{"formula": "Sr₃PbO₄", "sg": "Pm3̄m", "case": "fixed Sr₃CaO₄ cell", "xc": "HSE06", "calculated band gap [eV]": 2.03}
{"formula": "LaNiGe", "sg": "I4₁md", "xc": "HSE12s", "calculated band gap [eV]": 0.00}
{"formula": "MgTiIrGa", "sg": "F4̄3m", "xc": "HSE06", "calculated band gap [eV]": 1.65}
{"formula": "Al2AsSb", "sg": "P-4m2", "case": "on the lattice of Ga2AsSb", "xc": "PBEsol", "calculated band gap [eV]": 0.62}
{"formula": "ZrO2", "sg": "Pca21", "case": "+1% biaxial strain in the (010) plane", "xc": "GLLB-SC", "calculated band gap [eV]": 6.96, "experiment": "unstrained ZrO2 (phase not stated): band gap 5.8 eV"}
{"formula": "MoWSeS3", "sg": "Cm", "xc": "HSE06+D3(BJ)", "calculated band gap [eV]": 1.20}
{"formula": "Au2CuAl", "sg": "P4/mmm", "xc": "rev-vdW-DF2", "calculated band gap [eV]": 0.00}
{"formula": "SrO₄Cl₂", "sg": "Ccce", "xc": "N12-SX", "calculated band gap [eV]": 4.50}
{"formula": "cadmium cyanamide (CdCN₂)", "sg": "R3̄m", "case": "uniaxial [11̄00] strain of +1.5%, laterally clamped", "xc": "HSE06@PBE", "calculated band gap [eV]": 3.48}
{"formula": "Co₃Zn", "sg": "P4/mmm", "xc": "SCAN", "calculated band gap [eV]": 0.00}
{"formula": "PdCuO₂", "sg": "R3̄m", "xc": "HSE06", "remark": "doubtful: the run may have ended in a false, metastable or unconverged electronic or spin state", "calculated band gap [eV]": 0.00}
{"formula": "MgGa2Te4", "sg": "R-3m", "xc": "optB86b-vdW", "calculated band gap [eV]": 0.00}
{"formula": "stannous fluoride (SnF₂)", "sg": "C2/m", "xc": "evGW@r2SCAN", "calculated band gap [eV]": 4.19}
{"formula": "Zr₂AuAs₄", "sg": "P4̄m2", "xc": "HSE06", "calculated band gap [eV]": 0.00}
{"formula": "VPtGa", "sg": "F4̄3m", "case": "fixed NbPtGa cell", "xc": "LDA", "calculated band gap [eV]": 0.16}
{"formula": "rubidium magnesium chloride (RbMgCl₃)", "sg": "Pm3̄m", "xc": "HSEsol+SOC", "calculated band gap [eV]": 5.58}